Computed values

2H-WSe2 (P63/mmc) with Cl on 1% of the Se sites (3.2×10²⁰ cm⁻³), bulk layered crystal, periodic array of neutral dopants, at the undoped r2SCAN+rVV10 lattice, no spin-orbit coupling by LAK on r2SCAN+rVV10 geometries (remark: not checked against measurements) -> energy of the conduction valley at 0.25 of the way from K to H relative to the band edge in the undoped host 0.260 eV, change in the conduction valley energy at 0.25 of the K→H path relative to the band edge due to doping 0.010 eV, E_VBM − Ev(K) in the undoped host 0.223 eV, change upon doping in how far the K valence valley lies below the VBM -0.004 eV
manganese-doped 2H-MoSe₂ (P63/mmc) at a doping level of 6.7×10²⁰ atoms/cm³ (4.17% Mo-site substitution), bulk layered crystal, periodic neutral dopants, undoped r2SCAN+rVV10 lattice, site symmetry mm2, no SOC by TASK on r2SCAN+rVV10 geometries (remark: not checked against measurements; another form is close in energy, and other methods may prefer it) -> energy of the conduction valley at 0.25 of the way from K to H relative to the band edge in the undoped host 0.033 eV, change in the conduction valley energy at 0.25 of the K→H path relative to the band edge due to doping 0.032 eV, E_VBM − Ev(K) in the undoped host 0.329 eV
2H-MoSe2 (P63/mmc) with Hf on 4.17% of the Mo sites (6.7×10²⁰ cm⁻³), bulk layered crystal, periodic array of neutral dopants, at the undoped r2SCAN+rVV10 lattice, no spin-orbit coupling by HSE06 on r2SCAN+rVV10 geometries (remark: not checked against measurements; its carriers are neither clearly free nor bound) -> energy of the conduction valley at 0.25 of the way from K to H relative to the band edge in the undoped host 0.170 eV, change in the conduction valley energy at 0.25 of the K→H path relative to the band edge due to doping 0.012 eV, E_VBM − Ev(K) in the undoped host 0.272 eV
zirconium-doped 2H-MoSe₂ (P63/mmc) at a doping level of 6.7×10²⁰ atoms/cm³ (4.17% Mo-site substitution), neutral dopants periodically arranged in the layered bulk, cell fixed to the undoped r2SCAN+rVV10 one, spin-orbit interaction omitted by HSE06 on r2SCAN+rVV10 geometries (remark: not checked against measurements; its carriers are neither clearly free nor bound) -> energy of the conduction valley at 0.25 of the way from K to H relative to the band edge in the undoped host 0.170 eV, change in the conduction valley energy at 0.25 of the K→H path relative to the band edge due to doping 0.018 eV, E_VBM − Ev(K) in the undoped host 0.272 eV